Q: What does HSE06, on the structure from r2SCAN+U, of the electrons alone, at long wavelengths give for CrNbO4 (chromium orthoniobate) (C2/m)?
A: The optical index n is 2.129 and the optical anisotropy Δn is 0.089.